Simulation summary

metal-ferroelectric-metal stack of (001)-oriented P4mm PbZr0.5Ti0.5O3 and Al(001) electrodes at zero bias, 17 cation planes thick, ending in (Zr,Ti)O2, ordered alloy, fcc Al strained to fit the film, abrupt single-domain model, at the interface that the polarization points away from | r²SCAN+rVV10 (remark: not checked against measurements) | areal density of contacts between titanium in the film and aluminum in the electrode 12.6 per nm² | minimum Ti(film)–Al(electrode) interatomic distance d_min 3.06 Å | average length of interfacial contacts between Ti atoms of the film and Al atoms of the electrode 3.06 Å